{"compound": "Rh2Ni3", "system": "(001) slab, about 13 Å thick ({110} on the underlying cubic axes), with Pt for the outermost Ni", "method": "DFT-HSE06", "N(E) within ~0.2 eV of EF [states/eV per atom]": 0.409, "spin polarisation in the vicinity of the Fermi level [%]": -54.23, "maximum site-projected spin moment [μB]": 1.309}
{"compound": "Ti2CrCo", "space_group": "P4/mmm", "method": "DFT-PBEsol", "N(E) within ~0.2 eV of EF [states/eV per atom]": 0.912, "average Fermi velocity [10⁵ m/s]": 2.668, "G_Hill [GPa]": 72.97, "E_VRH [GPa]": 194.0, "second-order elastic constant C11 [GPa]": 286.4, "second-order elastic constant C12 [GPa]": 162.1}
{"compound": "BaCoRhGe2", "space_group": "I-4m2", "system": "(100) surface, 8.1 Å film", "method": "DFT (LDA)", "N(E) within ~0.2 eV of EF [states/eV per atom]": 0.644}
{"compound": "V5Mo4 (1 1 0)", "space_group": "I4/mmm", "system": "12.9 Å film", "method": "DFT-PBEsol", "N(E) within ~0.2 eV of EF [states/eV per atom]": 0.935}
{"compound": "ZrTaRu", "space_group": "I4mm", "method": "rev-vdW-DF2", "N(E) within ~0.2 eV of EF [states/eV per atom]": 0.416, "average Fermi velocity [10⁵ m/s]": 5.583}
{"compound": "CaCo2Si2 (1 0 0)", "space_group": "I4/mmm", "system": "9.6 Å film", "method": "DFT-HSE06", "N(E) within ~0.2 eV of EF [states/eV per atom]": 0.332}
{"compound": "Ti4Nb2Mo", "system": "(001) slab, about 12 Å thick ({11-20} on the underlying hexagonal axes), with Cr for the outermost Nb", "method": "DFT-PBEsol", "N(E) within ~0.2 eV of EF [states/eV per atom]": 1.440}
{"compound": "LaRuIrB2", "space_group": "I-4m2", "system": "(100) surface, 5.9 Å film", "method": "DFT-HSE06", "remark": "doubtful", "N(E) within ~0.2 eV of EF [states/eV per atom]": 0.384}
{"compound": "La5NS4 (1 0 0)", "space_group": "I4/mmm", "system": "8.1 Å film", "method": "DFT-HSE06", "remark": "doubtful", "N(E) within ~0.2 eV of EF [states/eV per atom]": 0.395}
{"compound": "Hf4ZrC2N3 (1 1 0)", "space_group": "I4mm", "system": "6.8 Å film", "method": "DFT-r2SCAN", "N(E) within ~0.2 eV of EF [states/eV per atom]": 0.219}
{"compound": "HfB2", "system": "(10-11) slab, about 15 Å thick, with V for the outermost Hf", "method": "N12", "N(E) within ~0.2 eV of EF [states/eV per atom]": 0.222}
{"compound": "Ta3Al", "space_group": "Cmcm", "system": "(010) surface, 14.2 Å film", "method": "HISS+SOC", "N(E) within ~0.2 eV of EF [states/eV per atom]": 0.503}
{"compound": "MoVSe4", "space_group": "Pm", "system": "2D sheet, 1 layer", "method": "TM", "N(E) within ~0.2 eV of EF [states/eV per atom]": 0.625}
{"compound": "MoVSe2Te2", "space_group": "Pm", "system": "2D sheet, 1 layer", "method": "DFT (LDA)", "N(E) within ~0.2 eV of EF [states/eV per atom]": 0.785, "spin polarisation in the vicinity of the Fermi level [%]": -7.42, "maximum site-projected spin moment [μB]": 0.282}
{"compound": "L12 TaRh3 (1 1 1)", "system": "6.7 Å film", "method": "DFT-PBEsol", "N(E) within ~0.2 eV of EF [states/eV per atom]": 0.999}
{"compound": "Sc4Pd2AuIn (11-20)", "space_group": "R-3m", "system": "9.5 Å film", "method": "DFT-r2SCAN", "N(E) within ~0.2 eV of EF [states/eV per atom]": 0.748}
{"compound": "TiNb4C4 (0 0 1)", "space_group": "I4/m", "system": "4.4 Å film", "method": "DFT-r2SCAN", "N(E) within ~0.2 eV of EF [states/eV per atom]": 0.454}
{"compound": "SrAuIn (0 1 0)", "space_group": "Pnma", "system": "4.7 Å film", "method": "DFT (LDA)", "N(E) within ~0.2 eV of EF [states/eV per atom]": 0.603}
{"compound": "perovskite RbCuF3 (1 0 0)", "space_group": "I4/mcm", "system": "8.8 Å film", "method": "r²SCAN+SOC", "N(E) within ~0.2 eV of EF [states/eV per atom]": 0.250}
{"compound": "ScAuIn (10-10)", "space_group": "P-62m", "system": "11.0 Å film", "method": "DFT-r2SCAN", "remark": "doubtful", "N(E) within ~0.2 eV of EF [states/eV per atom]": 0.629}
{"compound": "SrRuRhP2 (1 0 0)", "space_group": "I-4m2", "system": "7.9 Å film", "method": "HSE03", "N(E) within ~0.2 eV of EF [states/eV per atom]": 0.310}
{"compound": "Ga2Al", "space_group": "P4/mmm", "method": "DFT-PBEsol", "N(E) within ~0.2 eV of EF [states/eV per atom]": 0.422, "average Fermi velocity [10⁵ m/s]": 10.96}
{"compound": "Au2Sn", "space_group": "I4/mmm", "method": "DFT-HSE06", "N(E) within ~0.2 eV of EF [states/eV per atom]": 0.267, "average Fermi velocity [10⁵ m/s]": 12.34}
{"compound": "Rh4Co", "space_group": "I4/m", "method": "DFT-HSE06", "N(E) within ~0.2 eV of EF [states/eV per atom]": 0.672, "spin polarisation in the vicinity of the Fermi level [%]": 13.11, "maximum site-projected spin moment [μB]": 2.521}
{"compound": "NbAu2", "space_group": "P6/mmm", "system": "(10-10) surface, 8.0 Å film", "method": "DFT (LDA)", "N(E) within ~0.2 eV of EF [states/eV per atom]": 0.944}
{"compound": "RhPt4 (1 1 0)", "space_group": "I4/m", "system": "13.1 Å film", "method": "DFT-r2SCAN", "N(E) within ~0.2 eV of EF [states/eV per atom]": 1.685}
{"compound": "YNiIn (10-10)", "space_group": "P-62m", "system": "12.7 Å film", "method": "DFT-r2SCAN", "N(E) within ~0.2 eV of EF [states/eV per atom]": 0.803}
{"compound": "HfWO4", "space_group": "I41md", "system": "(100) surface, 10.2 Å film", "method": "r²SCAN+rVV10", "N(E) within ~0.2 eV of EF [states/eV per atom]": 0.269}
{"compound": "Ta5Fe (1 0 1)", "space_group": "P4/mmm", "system": "9.1 Å film", "method": "r²SCAN+rVV10", "N(E) within ~0.2 eV of EF [states/eV per atom]": 0.800, "spin polarisation in the vicinity of the Fermi level [%]": -7.80, "maximum site-projected spin moment [μB]": 1.878}
{"compound": "CeTeCl", "system": "(001) film, about 8 Å thick", "method": "PBEsol+SOC", "N(E) within ~0.2 eV of EF [states/eV per atom]": 2.625, "maximum site-projected spin moment [μB]": 0.927, "maximum absolute site-resolved orbital moment m_orb [μB]": 1.039}
{"compound": "MgLaPdSi2 (1 0 0)", "space_group": "I-4m2", "system": "12.5 Å film", "method": "r²SCAN+D3(BJ)-ATM+SOC", "remark": "doubtful", "N(E) within ~0.2 eV of EF [states/eV per atom]": 0.325}
{"compound": "SrCu3 (11-20)", "space_group": "P63/mmc", "system": "10.4 Å film", "method": "DFT-r2SCAN", "remark": "doubtful", "N(E) within ~0.2 eV of EF [states/eV per atom]": 0.520}